α-cristobalite SiO2(101) with 4.9 single silanols per nm², Al atom (in C4H10AlO3; bonded to 2 C, and to 2 O of the surface) of the adsorbed product of the step O-AlEt2* + O3 → O-AlEt(CH2CH2-OOOH)* (earlier: AlEt3 monomer binds at O-H and loses Et as C2H6), coverage 0.61 per nm² | PBEsol ΔSCF on r2SCAN+rVV10 geometries (remark: not checked against measurements; the product may have lower forms) | Al 2p3/2 CLS (reference: Al coordinated to 3 C in a free Et3Al molecule): 0.05 eV
cleavage reaction H<sub>2</sub>O<sub>2</sub>(a) → 2 OH(a) on the PF<sub>3</sub>-covered Ir(111) facet (2.9 PF<sub>3</sub> per square nanometre), 1.03 nm² cell | r2SCAN+rVV10//rev-vdW-DF2 (remark: the same calculation in rev-vdW-DF2 missed its lab check on clean surfaces' barriers) | transition-state energy relative to the adsorbed reactant: 0.12 eV | reverse activation barrier from the separately adsorbed products: 2.75 eV | transition-state destabilisation relative to the clean surface, both energies referenced to the gas (positive = less stable): 0.00 eV
interstitial C near the interface of Al2O3 on 4H-SiC(0001), 2.8 Å into the amorphous Al2O3 from interface 1, the Si face, (0001), of 4H-SiC against Al2O3, bonded to 1 Al + 2 O at charge +2, bonded to 2 Al + 1 H + 1 O at charge -2 | r2SCAN meta-GGA (remark: one site in one model; a metastable level in HSE06; its depth differs with its charge; the same calculation in HSE06 missed its lab check) | (+2/+1) charge transition level above the VBM of 4H-SiC: 0.57 eV
3C-SiC (F-43m), P on Si's site next to interstitial H, 3C polytype, charge +1, spin 1/2, about C3v symmetry, nucleus: Si with 4 C at 1.87 to 1.92 Å, 3.15 Å from the atom with the most spin, mean of 6 alike | PBEsol on HSE06 geometries (remark: this charge is never the stable one) | spin density integrated over the atom's Voronoi cell: 0.013 electrons
Cu<sub>2</sub>Al<sub>3</sub> (P-3m1, No. 164), isolated 0.5 nm thick (0001) slab, 5 atomic layers, both faces Al-terminated and cut 0.95 Å above the next Cu layer | RPBE on rescaled r2SCAN geometries (remark: not checked against measurements) | energy per atom relative to the bulk crystal at 0 K: 0.377 eV/atom | effective surface energy γ<sub>eff</sub> at 0 K (excess energy per nominal area): 1.00 J m-2
amorphous In-Ga-Zn oxide (In:Ga:Zn = 2:3:1), In atom (bonded to 6 O at 2.05 to 2.36 Å), defect-free, quenched sample 7 | HSE06 on r2SCAN geometries (remark: such values missed their lab check, which had only other elements; a learned potential made the glass) | ¹¹⁵In nuclear quadrupole coupling constant (C_Q): 295 MHz
wurtzite GaN with As on 4.17% of the anion sites, stress-free, Ga48N46As2 cell, single domain | DFT-LDA (remark: not checked against measurements) | piezoelectric coefficient e<sub>33</sub>: 0.82 C/m² | piezoelectric coefficient e<sub>31</sub>: -0.41 C/m² | piezoelectric coefficient e<sub>15</sub>: -0.29 C/m² | thin-film piezoelectric stress constant e31,f (clamped): -0.61 C/m²
interstitial H in amorphous In-Ga-Zn-O with an In:Ga:Zn atomic ratio of 5:1:6, 162-atom sample no. 6 | HISS + transition-state theory with r2SCAN prefactors (remark: a learned potential made the glass; the activation energy is too high, to judge by measurements) | log10 D (cm²/s) at 100 °C, q = +1: -14.2 | log10 D (cm²/s) at 200 °C, q = +1: -11.6 | log10 D (cm²/s) at 300 °C, q = +1: -10.0 | log10 D (cm²/s) at 400 °C, q = +1: -8.8